Computed values

Formula & System & Method & Remark & QTAIM charge of O in the presence of the core hole, including the hole's charge [e] & Bader electrons gained by the adsorbate upon core-hole creation (overestimates the charge transfer) \\
\hline
fluorinated monoclinic HfO2(-111), with 18.3 F per nm² & O atom (bonded to O, and to Hf of the surface) of intact adsorbed O3, coverage 0.76 per nm² & r2SCAN on r2SCAN+rVV10 geometries & the surface is metastable, as it has a lower form; less sure, as electrons probably drifted into a level that the hole pulls down & -0.12 & 0.59 \\